At the mBJ level, Al1 B1 Ga1 N3 (No. 156) (at 7.5 GPa) (remark: doubtful) shows a m_h* (harmonic average over directions) of 0.674 m_e.
According to PBE+U, huntite-type YFe₃B₄O₁₂ (No. 155) has a magnetic moment per atom of 0.25 μB per atom.
At the DFT (PBE) level, In1 N3 Sc2 (No. 71) (-3% uniaxial strain along [010], other dimensions held) shows a calculated smallest direct gap of 1.473 eV.
At the DFT-LDA level, Co5O8 (F-43m) (remark: doubtful: it includes the strain energy of another functional's geometry) shows an enthalpy of formation of -1.35 eV per atom.